Computed values

[r²SCAN] Ca-terminated CrB-type CaSi(010) with a flat, clean surface, cut with its top layer 0.75 Å above the next (Si) layer, primitive surface cell (remark: not checked against measurements): interband reflection fraction for electrons = 0.01
[r²SCAN] clean Cu-terminated CuAl(001) surface (C2/m), cut with its top layer 1.33 Å above the next (Al/Cu) layer, primitive surface cell, cell with β = 125° (remark: not checked against measurements): interband reflection fraction for electrons = 0.31
[r²SCAN] fcc Cu(111) with an ordered adlayer of one O atom per primitive surface cell, primitive surface cell (remark: not checked against measurements; the layer's order was imposed; the layer has no moiré or disorder to scatter from): interband reflection fraction for electrons = 0.00
[r²SCAN] (100) surface of fcc iridium covered by an ordered oxygen overlayer of one atom per primitive surface cell, primitive surface cell (remark: not checked against measurements; the layer's order was imposed; the layer has no moiré or disorder to scatter from): interband reflection fraction for electrons = 0.15
[r²SCAN] Al/Zr-terminated D023 Al3Zr(110) with a flat, clean surface, primitive surface cell (remark: not checked against measurements): interband reflection fraction for electrons = 0.26
[r²SCAN] Al-terminated C15 Al2Sc(100) with a flat, clean surface, primitive surface cell (remark: not checked against measurements): interband reflection fraction for electrons = 0.26
[r²SCAN] Pd/Si-terminated Fe2P-type Pd2Si(0001) with a flat, clean surface, cut with its top layer 1.75 Å above the next (Pd/Si) layer, termination variant 2, primitive surface cell (remark: not checked against measurements): interband reflection fraction for electrons = 0.21
[r²SCAN] Al/Nb-terminated D022 Al3Nb(001) with a flat, clean surface, primitive surface cell (remark: not checked against measurements): interband reflection fraction for electrons = 0.00
[r²SCAN] pristine Ta-terminated (101) surface of CuAl2-type Ta2Si, cut with its top layer 0.34 Å above the next (Si) layer, primitive surface cell (remark: not checked against measurements): interband reflection fraction for electrons = 0.21
[r²SCAN] D022 Al3Hf(112) with a flat, clean surface, primitive surface cell (remark: not checked against measurements): interband reflection fraction for electrons = 0.21
[r²SCAN] clean Si-terminated WSi2(001) surface (C11b), cut with its top layer 1.29 Å above the next (W) layer, primitive surface cell (remark: not checked against measurements): interband reflection fraction for electrons = 0.00
[r²SCAN] FeB-type HfSi(010) with a flat, clean surface, primitive surface cell (remark: not checked against measurements): interband reflection fraction for electrons = 0.23
[r²SCAN] atomically flat, clean B20 CoSi (111) surface with Co termination, cut with its top layer 0.71 Å above the next (Si) layer, primitive surface cell (remark: not checked against measurements; leaves out conduction by topological surface states; a lower electronic state was found but not used): interband reflection fraction for electrons = 0.25
[r²SCAN] pristine Ni-terminated (111) surface of CsCl-type NiAl, primitive surface cell (remark: not checked against measurements): interband reflection fraction for electrons = 0.09
[r²SCAN] (111) surface of fcc rhodium covered by an ordered oxygen overlayer of one atom per primitive surface cell, primitive surface cell (remark: not checked against measurements; the layer's order was imposed; the layer has no moiré or disorder to scatter from): interband reflection fraction for electrons = 0.35
[r²SCAN] bcc Mo(100) with an ordered adlayer of one H atom per primitive surface cell, primitive surface cell (remark: not checked against measurements; the bare face reconstructs in a wider cell; the layer's order was imposed; the layer has no moiré or disorder to scatter from): interband reflection fraction for electrons = 0.44